{"compound": "BiK", "space_group": "P21/c, no. 14", "method": "r2SCAN+rVV10", "mean Bader basin volume (K) [Å³]": 24.4, "mean Bader basin volume (Bi) [Å³]": 54.5}
{"compound": "K2Ni2O12S3", "space_group": "P213, no. 198", "method": "r2SCAN+U", "energy above hull [meV/atom]": 0.0, "density [g/cm³]": 3.36}
{"compound": "MoS8W3", "space_group": "P-6m2, no. 187", "method": "r2SCAN+rVV10", "hole mass (in the ab plane) [m_e]": 0.65, "hole mass (along c) [m_e]": 1.7}
{"compound": "BiAl2SbO8", "space_group": "Cmmm", "system": "121Sb Mössbauer spectrum", "method": "DFT-r2SCAN", "isomer shift against InSb (Sb) [mm/s]": 8.45, "quadrupole coupling (Sb) [mm/s]": 3.40, "field gradient Vzz (Sb) [×10²¹ V/m²]": -7.75, "field gradient's asymmetry (Sb)": 0.46}
{"compound": "O5PPuRb", "space_group": "C2/c, no. 15", "method": "DFT-r2SCAN", "hole mass (along c) [m_e]": 2.3}
{"compound": "CoGaNiO4", "space_group": "P4122, no. 91", "method": "r2SCAN+U", "formation energy [eV per atom]": -1.6}
{"compound": "BiMg2Rh", "space_group": "P4/mmm, no. 123", "method": "DFT-r2SCAN", "states at the Fermi level per eV per atom of its element (Rh 4d)": 0.40, "states at the Fermi level per eV per atom of its element (Bi 6s)": 0.032, "states at the Fermi level per eV per atom of its element (Bi 6p)": 0.54}
{"compound": "Ag7S2Se2", "space_group": "Cm, no. 8", "method": "DFT-r2SCAN", "plasma frequency [eV]": 1.80, "rms Fermi velocity [×10⁵ m/s]": 2.60, "resistivity times mean free path [×10⁻¹⁶ Ω m²]": 43.0, "lowest plasma frequency [eV]": 1.11, "highest plasma frequency [eV]": 2.65, "resistivity times mean free path along best axis [×10⁻¹⁶ Ω m²]": 22.4}
{"compound": "Fr4Se5U", "space_group": "I4, no. 79", "method": "r2SCAN+rVV10", "mean Bader charge (Fr) [e]": 0.79, "mean Bader charge (U) [e]": 1.98, "mean Bader charge (Se) [e]": -1.03}
{"compound": "azoimide (N3H)", "space_group": "Cc, no. 9", "method": "r2SCAN+rVV10 shifted to the HSE06 gap", "refractive index at long wavelengths": 1.77, "electronic permittivity": 3.13, "refractive index at 589 nm": 1.81, "birefringence at long wavelengths": 0.532, "birefringence at 589 nm": 0.574, "Abbe number": 29}
{"compound": "F6SnSr", "space_group": "R-3, no. 148", "method": "DFT-r2SCAN", "hole mass (in the ab plane) [m_e]": 17, "hole mass (along c) [m_e]": 44}
{"compound": "Cl7Hg3Tl", "space_group": "C2/m, no. 12", "method": "r2SCAN+rVV10", "electron mass within layers [m_e]": 0.61, "electron density of states mass [m_e]": 0.87, "effective density of conduction states at 300 K [per cm³]": 2e+19, "distance to the next conduction band [eV]": 0.99, "hole mass [m_e]": 0.85, "hole mass within layers [m_e]": 0.58}
{"compound": "Ga3Pt4Y2", "space_group": "Cmce, no. 64", "method": "DFT-r2SCAN", "permittivity at 633 nm (ε1)": -1.4, "permittivity at 633 nm (ε2)": 17}
{"compound": "CsH4K2Rb", "space_group": "I4/mmm, no. 139", "method": "r2SCAN+rVV10", "electron density of states mass [m_e]": 0.87, "effective density of conduction states at 300 K [per cm³]": 2e+19, "distance to the next conduction band [eV]": 0.59, "hole mass [m_e]": 0.99, "hole density of states mass [m_e]": 1.6, "effective density of valence states at 300 K [per cm³]": 4.9e+19}
{"compound": "Br6CrInRb2", "space_group": "Fm-3m, no. 225", "method": "r2SCAN+U+rVV10", "mean electron effective mass [electron masses]": 1.40}
{"compound": "AlEu", "space_group": "Pmmn, no. 59", "method": "DFT-r2SCAN", "resistivity times mean free path along worst axis [×10⁻¹⁶ Ω m²]": 55.4, "spin polarisation of current [%]": 4}